DFT results

With PBE+D3, we obtain for the neutral Cd self-interstitial in ordered CdS0.5Se0.5 (space group No. 166) (28-atom cell) a DOS within ~0.4 eV of EF of 0.104 states/eV per atom.
Calculations on a Zr substitutional on Hf in VHfSi (space group No. 129) (25% Zr) with rev-vdW-DF2 yield a DOS within ~0.4 eV of EF of 0.501 states/eV per atom.
With rev-vdW-DF2, we obtain for WTaS3Te (space group No. 156) a DOS within ~0.4 eV of EF of 0.447 states/eV per atom.
Calculations on HfTh3Pd12 (space group P-3m1) with GGA-PBEsol yield a DOS within ~0.4 eV of EF of 0.228 states/eV per atom.
Calculations on ordered Ta0.75Nb0.25Se2 (space group No. 187) with PBE+D3(BJ) yield a DOS within ~0.4 eV of EF of 0.544 states/eV per atom.
With r²SCAN, we obtain for Ag on a lattice site (site 1 of 2) in Ge (space group No. 194) (1 in 36) a DOS within ~0.4 eV of EF of 0.432 states/eV per atom.
Calculations on a neutral Ni vacancy in nisbite (NiSb2) (24-atom cell) with r²SCAN yield a DOS within ~0.4 eV of EF of 0.425 states/eV per atom.
Calculations on a neutral Hg-on-Mg antisite (8-fold site) in Mg5Hg3 (space group P63/mcm) (32-atom cell) with SCAN yield a DOS within ~0.4 eV of EF of 0.280 states/eV per atom.
With GGA-PBE, we obtain for an I substitutional on Te (site 1 of 6) in Pd4TiTe6Se4 (space group No. 156) (16.7% I) a DOS within ~0.4 eV of EF of 0.557 states/eV per atom.
With WC, we obtain for AlTi2Hf2N3 (space group No. 194) a DOS within ~0.4 eV of EF of 0.280 states/eV per atom.
Calculations on TaVGeSi3 (space group No. 99) with GGA-PBE yield a DOS within ~0.4 eV of EF of 0.358 states/eV per atom.
With vdW-DF-C09, we obtain for a neutral Se vacancy in WTaS2Se2 (space group No. 187) (24-atom cell) (remark: doubtful) a DOS within ~0.4 eV of EF of 0.324 states/eV per atom.
Calculations on the neutral H interstitial in NbTaHfC3 (space group No. 156) (24-atom cell) with LDA yield a DOS within ~0.4 eV of EF of 0.267 states/eV per atom.
Calculations on a N substitutional on O (next to 1 Cr and 2 Nb) in NbCrO4 (space group No. 119) (25% N) with GGA-PBEsol yield a DOS within ~0.4 eV of EF of 0.434 states/eV per atom, a spin polarisation of the electronic states near the Fermi level of 98.30 %, a total magnetic moment per cell of 2 Bohr magnetons and a maximum local spin moment of 1.959 Bohr magnetons.
Calculations on a neutral H interstitial in β-ZrSi (space group Cmcm) (24-atom cell) with GGA-PBEsol (remark: doubtful: the average over energy may be far from the value at the Fermi level itself, and can even change the other way) yield a DOS within ~0.4 eV of EF of 0.341 states/eV per atom.
With r²SCAN, we obtain for VWN2 (space group Pmm2) a DOS within ~0.4 eV of EF of 0.444 states/eV per atom.